Calculated properties

DFT (r2SCAN) run on BaSnO2 (space group C2/c) finished: atomic volume = 19.2 Å³/atom
r2SCAN+U run on anatase TiO2 (space group I41/amd), (101) surface, on: cation finished: E_ads(CO) on a metal or metalloid ion = -0.37 eV